Simulation summary

formula, case, functional, remark, result
clean (100)-oriented TiN surface, "surface Ti atom (bonded to 5 N, and to C of the adsorbate; level with the adsorbate-free surface's top heavy atom; one of 2 alike) beside reacted NiCp2 (split into C5H5Ni (on N) and C5H5 (on Ti)), surface coverage 0.86 nm⁻²", r²SCAN on r²SCAN+rVV10 geometries, other products may be lower, "Bader charge of Ti (ground state) 1.86 e; Bader charge of Ti (with the core hole, counting its charge) 1.48 e"
"Ta(NMe2)5 adsorbed on GaN(0001), with OH on three in four of the top Ga atoms and H2O on the rest", molecularly adsorbed at 0.95 per nm², RPBE-D3//r²SCAN+rVV10, "not checked against measurements; the slab has an unscreened polarization field; the surface is metastable, as it has a lower form", adsorption energy (negative if bound) -0.73 eV